At the r2SCAN+rVV10 level, a surface O atom (bonded to Ga, and to W of the adsorbate; 0.6 Å below the adsorbate-free surface's top heavy atom) beside the adsorbed product of the step O-W(NtBu)2(NMe2)* + H2O → O-W(NtBu)2(OH)* + HNMe2 (earlier: W(NtBu)2(NMe2)2 binds at O-H and loses NMe2 as HNMe2) on amorphous InGaZnO4 with 6.9 OH per nm² (coverage 0.86 per nm²) (remark: one small patch, and a learned potential made the glass; the surface is metastable, as it has a lower form; the product may have lower forms) shows an O-Ga bond distance of 1.85 Å and an O–W bond length to the adsorbate of 1.86 Å.